DFT results

| Formula | Symmetry | Case | Method | Remark | Result |
|---|---|---|---|---|---|
| RbNbO3 | R3m | - | PBEsol | doubtful | mh* (harmonic average over directions) 1.710 m_e |
| SrCl4 | P-1 | - | r2SCAN | - | mh* (harmonic average over directions) 1.837 m_e |
| SrH2S2 | P-3m1, No. 164 | 2D sheet, 1 layer | r2SCAN+D3(BJ) | - | mh* (harmonic average over directions) 0.878 m_e |
| Mg4ZnSe5 | I-4m2, No. 119 | - | PBEsol | - | mh* (harmonic average over directions) 0.491 m_e; VRH shear modulus G 16.95 GPa; Young's modulus E in the Hill approximation 45.77 GPa; stiffness matrix element C11 80.01 GPa; stiffness matrix element C12 28.07 GPa |
| Sr6SiGeN6 | R3, No. 146 | - | r2SCAN | - | mh* (harmonic average over directions) 0.834 m_e; mixing energy relative to Sr3GeN3 and Sr3SiN3 in the R-3 structure -7.013 meV/atom |
| RbMgRhCl6 | P312, No. 149 | - | PBEsol | doubtful | mh* (harmonic average over directions) 4.248 m_e |
| PbCd3Se4 | Cm, No. 8 | - | r2SCAN | - | mh* (harmonic average over directions) 0.735 m_e; VRH shear modulus G 9.09 GPa; Young's modulus E in the Hill approximation 24.91 GPa; ν_VRH 0.370; speed of sound (longitudinal, polycrystalline) 2.695 km/s; shear sound speed (polycrystalline) 1.224 km/s |
| KLiZnTe2 | C2/m, No. 12 | - | LDA | - | mh* (harmonic average over directions) 0.365 m_e |
| MgCdTe2 | Cm, No. 8 | - | PBEsol | - | mh* (harmonic average over directions) 0.281 m_e; VRH shear modulus G 12.73 GPa; Young's modulus E in the Hill approximation 34.41 GPa; ν_VRH 0.352; speed of sound (longitudinal, polycrystalline) 3.404 km/s; shear sound speed (polycrystalline) 1.626 km/s |
| KHSe3 | P-1, No. 2 | - | r2SCAN | - | mh* (harmonic average over directions) 0.564 m_e |
| Sr2CaP2O8 | R-3m, No. 166 | - | r2SCAN | - | mh* (harmonic average over directions) 2.265 m_e; VRH shear modulus G 51.53 GPa; Young's modulus E in the Hill approximation 132.3 GPa; stiffness matrix element C11 167.6 GPa; stiffness matrix element C12 68.50 GPa; stiffness matrix element C13 57.31 GPa |
| MoW3O8F8 | Imm2, No. 44 | - | r2SCAN+rVV10 | doubtful | mh* (harmonic average over directions) 1.684 m_e |
| Zn12Sb5As3O24 | P1 | - | PBEsol | - | mh* (harmonic average over directions) 3.001 m_e; VRH shear modulus G 14.63 GPa; Young's modulus E in the Hill approximation 36.02 GPa; highest phonon frequency at q = 0 for the cell used in the calculation 748.1 cm-1; mixing energy relative to Zn3As2O6 and Zn3Sb2O6 in the P21/c structure 1.906 meV/atom; ν_VRH 0.231 |
| SnS2 | R-3m, No. 166 | 2D sheet, 3 layers | rVV10 | - | mh* (harmonic average over directions) 1.722 m_e |
| Zn3As2O8 | P-1 | - | HSE06 | - | mh* (harmonic average over directions) 1.648 m_e; optical transition energy (median) 11.77 eV |
| YHBrI | P-3m1 | sheet, 2 layers | MS0 | - | mh* (harmonic average over directions) 1.105 m_e |